DFT results

crystal	symmetry	case	theory	result
TiPt3Cu2	Cmmm	-	r2SCAN+SOC	computed band-gap energy 0.0 eV
EuAgTeF	P4/nmm	-1.5% uniaxial strain along [110]	DFT (PBEsol)	cell volume per atom 21 Å³ per atom
C5H10N2Te2	#15	under 6 GPa	r2SCAN+rVV10	hole conductivity effective mass (directional harmonic mean) 0.709 mₑ
Ag3NpO4	#69	-	LDA+U	net magnetic moment μ 0.2 Bohr magnetons per atom
Ga7N2P2As3	#160	[0001], [1-100] shear strain component = +3.6%	PET-MAD-S 1.6 (machine-learned potential)	energy difference ΔE with respect to the unstrained lattice 3.347 meV atom⁻¹; shearing stress 1.646 GPa
NbW2Se6	#8	-	BEEF-vdW	mean density of states in a window of roughly ±0.2 eV centred on E_F 0.414 states/eV per atom
MgTaPt6	#123	-	SevenNet-0 (machine-learned potential)	ΔH_f -0.7 eV per atom
Sr2CoGe	#160	-	PBEsol+SOC	mean density of states in a window of roughly ±0.2 eV centred on E_F 1.029 states/eV per atom